Calculated properties

r2SCAN+rVV10 predicts that the reaction Si-CH3 + H2O → Si-OH + CH4 of one molecule with one Si-CH3 bond in amorphous SiCN:H with a hydrogen content of 39 at.% (simulation cell Si36N22C28H54) (single site chosen for a low-energy product: bond length 1.85 Å, Si under attack with 2 N and 2 C neighbors, departing C with 3 H and 1 Si neighbors and angles to the bond of 108°, 110° and 114°) (remark: this method missed its lab check on reaction energies; the glass is a bond-switching model) has a change in Gibbs free energy for reaction plus byproduct release to the gas at 1 bar per gaseous species and 25 °C of -1.73 eV, a change in Gibbs free energy for reaction plus byproduct release to the gas at 1 bar per gaseous species and 400 °C of -1.70 eV and a change in Gibbs free energy for reaction plus byproduct release to the gas at 1 bar per gaseous species and 900 °C of -1.63 eV. r2SCAN+rVV10 predicts that the reaction Si-O + NH3 → Si-NH2 + H-O of one molecule with one Si-O bond in organosilicate glass (SiCOH) with CH3/Si = 1 (Si22C22O33H66 model) (one site selected for a low-lying transition state and product, d(Si–O) = 1.65 Å, ∠Si–O–Si = 128°, attacked Si with 3 O and 1 C neighbors, leaving O with 2 Si) (remark: this method missed its lab check on reaction energies; the glass is a bond-switching model) has a ΔGr (T = 25 °C, pi = 1 bar for every gas) of 0.42 eV, a ΔGr (T = 400 °C, pi = 1 bar for every gas) of 1.03 eV and a ΔGr (T = 900 °C, pi = 1 bar for every gas) of 1.78 eV. r2SCAN+rVV10 gives the reaction Si-O + H2O → Si-OH + H-O of one molecule with one Si-O bond in MgSiO3 in the amorphous state (at a 1.62 Å scissile bond chosen as representative, where the attacked silicon has 4 O ligands and the leaving oxygen binds 1 Si and 2 Mg at 98° and 130° to the bond) (remark: this method missed its lab check on reaction energies; a learned potential made the glass; other bonds change too; the search is unsure in glasses with a metal; the attacked bond doesn't fully break) a ΔGr (T = 25 °C, pi = 1 bar for every gas) of 0.93 eV, a ΔGr (T = 400 °C, pi = 1 bar for every gas) of 1.60 eV and a ΔGr (T = 900 °C, pi = 1 bar for every gas) of 2.46 eV. r2SCAN+rVV10 predicts that the reaction Si-O + H2O → Si-OH + H-O of one molecule with one Si-O bond in fluorinated silica glass (SiOF) at 7 at.% F (simulated as Si36F8O68) (one representative site, d(Si–O) = 1.63 Å, ∠Si–O–Si = 130°, attacked Si bound to 4 O, leaving O to 2 Si) (remark: this method missed its lab check on reaction energies; the glass is a bond-switching model) has a ΔGr (T = 25 °C, pi = 1 bar for every gas) of 0.81 eV, a ΔGr (T = 400 °C, pi = 1 bar for every gas) of 1.43 eV and a ΔGr (T = 900 °C, pi = 1 bar for every gas) of 2.21 eV. r2SCAN+rVV10 gives the reaction Si-H + H2 → Si-H + H2 of one molecule with one Si-H bond in a-Si:H with C_H = 10 at.% (simulation cell: H12Si108) (at a 1.5 Å bond chosen as representative, where the Si under attack has one H neighbor at 1.50 Å and three Si at 2.38, 2.39 and 2.41 Å, and the leaving H is bound to 1 Si) (remark: this method missed its lab check on reaction energies; a learned potential made the glass; some cells of the glass have a lower form; an exchange, so it measures only a rearrangement of the glass) a change in Gibbs free energy for reaction plus byproduct release to the gas at 1 bar per gaseous species and 25 °C of 0.00 eV, a change in Gibbs free energy for reaction plus byproduct release to the gas at 1 bar per gaseous species and 400 °C of 0.00 eV and a change in Gibbs free energy for reaction plus byproduct release to the gas at 1 bar per gaseous species and 900 °C of 0.00 eV. r2SCAN+rVV10 predicts that the reaction Si-CH3 + HBr → Si-Br + CH4 of one molecule with one Si-CH3 bond in amorphous carbon-doped silicon oxide (SiCOH) with a methyl/Si molar ratio of two thirds (represented by Si27C18O45H54) (for one 1.85 Å Si–C bond selected for low transition-state energy, attacked Si coordinated by 3 O and 1 C, leaving C by 3 H and 1 Si, at 110°, 111° and 112° to the breaking bond) (remark: this method missed its lab check on reaction energies; the glass is a bond-switching model) has a change in Gibbs free energy for reaction plus byproduct release to the gas at 1 bar per gaseous species and 25 °C of -0.97 eV, a change in Gibbs free energy for reaction plus byproduct release to the gas at 1 bar per gaseous species and 400 °C of -0.93 eV and a change in Gibbs free energy for reaction plus byproduct release to the gas at 1 bar per gaseous species and 900 °C of -0.84 eV. r2SCAN+rVV10 predicts that the reaction P-O + HF → P-F + H-O of one molecule with one P-O bond in borophosphosilicate glass with three B and two P to 14 Si (modelled as Si28B6P4O75) (at one 1.56 Å bond picked as typical, with the attacked P bonded to 4 O, and the leaving O to 1 P and 1 Si at an angle of 134° to the bond) (remark: this method missed its lab check on reaction energies; the glass is a bond-switching model) has a ΔGr (T = 25 °C, pi = 1 bar for every gas) of 0.87 eV, a ΔGr (T = 400 °C, pi = 1 bar for every gas) of 1.45 eV and a ΔGr (T = 900 °C, pi = 1 bar for every gas) of 2.20 eV. r2SCAN+rVV10 predicts that the reaction Hf-N + H2O → Hf-OH + H-N of one molecule with one Hf-N bond in amorphous Hf2Si2O5N2 (at one 2.17 Å bond picked as typical, with the attacked Hf bonded to 3 N and 5 O, and the leaving N to 1 Si and 3 Hf at angles of 90°, 109° and 125° to the bond) (remark: this method missed its lab check on reaction energies; a learned potential made the glass; other bonds change too; the search is unsure in glasses with a metal; the attacked bond doesn't fully break) has a ΔGr (T = 25 °C, pi = 1 bar for every gas) of 0.86 eV, a ΔGr (T = 400 °C, pi = 1 bar for every gas) of 1.52 eV and a ΔGr (T = 900 °C, pi = 1 bar for every gas) of 2.36 eV. r2SCAN+rVV10 gives the reaction B-N + H2O → B-OH + H-N of one molecule with one B-N bond in amorphous SiBCN with 8% H (modelled as Si28B24N54C8H10) (at one 1.45 Å bond picked for a low transition state, with the attacked B bonded to 3 N, and the leaving N to 1 H and 2 B at angles of 104° and 118° to the bond) (remark: this method missed its lab check on reaction energies; the glass is a bond-switching model; this glass's gap and easiest reactions may be those of defects; the attacked bond doesn't fully break) a ΔGr (T = 25 °C, pi = 1 bar for every gas) of -1.56 eV, a ΔGr (T = 400 °C, pi = 1 bar for every gas) of -0.93 eV and a ΔGr (T = 900 °C, pi = 1 bar for every gas) of -0.12 eV. r2SCAN+rVV10 predicts that the reaction Si-H + H2S → Si-SH + H2 of one molecule with one Si-H bond in amorphous SiN:H network in which H makes up 20% of the atoms (Si44N62H26 cell) (one representative scissile bond of 1.48 Å, first coordination shells: 2 H and 2 N around the attacked Si, 1 Si around the leaving H) (remark: this method missed its lab check on reaction energies; the glass is a bond-switching model) has a change in Gibbs free energy for reaction plus byproduct release to the gas at 1 bar per gaseous species and 25 °C of 0.25 eV, a change in Gibbs free energy for reaction plus byproduct release to the gas at 1 bar per gaseous species and 400 °C of 0.43 eV and a change in Gibbs free energy for reaction plus byproduct release to the gas at 1 bar per gaseous species and 900 °C of 0.61 eV. r2SCAN+rVV10 predicts that the reaction Si-CH3 + NH3 → Si-NH2 + CH4 of one molecule with one Si-CH3 bond in hydrogenated amorphous silicon carbide (a-SiC:H, 42 at.% H, Si40C44H60 cell) (site: one bond selected for low TS energy, length: 1.85 Å, attacked Si neighbours: 4 C, leaving C neighbours: 3 H + 1 Si, angles to the bond at C: 105°, 111°, 116°) (remark: this method missed its lab check on reaction energies; the glass is a bond-switching model) has a change in Gibbs free energy for reaction plus byproduct release to the gas at 1 bar per gaseous species and 25 °C of -0.84 eV, a change in Gibbs free energy for reaction plus byproduct release to the gas at 1 bar per gaseous species and 400 °C of -0.84 eV and a change in Gibbs free energy for reaction plus byproduct release to the gas at 1 bar per gaseous species and 900 °C of -0.84 eV. r2SCAN+rVV10 predicts that the reaction Ti-O + H2O → Ti-OH + H-O of one molecule with one Ti-O bond in amorphous TiSi2O6 (at one 1.79 Å bond picked as typical, with the attacked Ti bonded to 4 O, and the leaving O to 1 Si and 1 Ti at an angle of 165° to the bond) (remark: this method missed its lab check on reaction energies; a learned potential made the glass; other bonds change too; the search is unsure in glasses with a metal; the attacked bond doesn't fully break; counted from a lower form of the glass) has a ΔGr (T = 25 °C, pi = 1 bar for every gas) of 0.52 eV, a ΔGr (T = 400 °C, pi = 1 bar for every gas) of 1.13 eV and a ΔGr (T = 900 °C, pi = 1 bar for every gas) of 1.90 eV.